With PBE, we obtain for the Ga4AlBi5 (100) surface (space group Imm2, #44) (9.0 Å thick) a calculated bandgap energy of 0.19 eV.

With GLLB-SC, we obtain for a 2D slab of Mo4SeS3Te4 an electron effective mass m* of 0.66 m_e.